Calculated properties

| Compound | System | Theory | Remark | min. E_seg, E(most stable segregation site) − E(most stable site in bulk Mo) [eV] |
|---|---|---|---|---|
| Σ5 (001) twist bicrystal of bcc Mo with P at the interface | areal solute density 1.01 atoms/nm² | PBEsol | the same calculation in r2SCAN missed its lab check | -1.51 |